Calculated properties

orthorhombic Mo4NbW(010) (No. 35), t_film = 6.7 Å
functional: r2SCAN+SOC
WF: 4.8 eV

rhombohedral Ca3MoO6 (No. 148), vanadium substitutional on Mo (site 2 of 2), 1 of 4 replaced
functional: r²SCAN
total spin moment ms of the cell: 1 μB
maximum site-projected spin moment: 0.160 μB

hexagonal AuGa(11-20) (No. 194), t_film = 9.6 Å
functional: vdW-DF3-opt1
WF: 4.6 eV

tetragonal Al2As3B (No. 119)
functional: MACE-MPA-0 (machine-learned potential)
atomic volume: 20 Å3/atom

TiAl3-type InPd3, Sn_In defect, 1 of 8 replaced
functional: optPBE-vdW
remark: doubtful: the average over energy may be far from the value at the Fermi level itself, and can even change the other way
electronic density of states near the Fermi level (within about 0.4 eV): 0.506 states/eV per atom

MnSnSe4 (C2/m), sheet, 1 layer
functional: rVV10
WF: 5.7 eV

Al2Cu2Ni, (0001)-oriented slab, about 10 Å thick, orientation given in the ordered crystal's axes, with magnesium in place of the outermost aluminum
functional: r²SCAN
electronic density of states near the Fermi level (within about 0.2 eV): 0.563 states/eV per atom
spin polarization near the Fermi level: -18.31 %

BaBiS2F (P4/nmm), (100) surface, 4.2 Å film
functional: GGA-PBEsol
computed lowest direct band-gap energy E_dir: 1.353 eV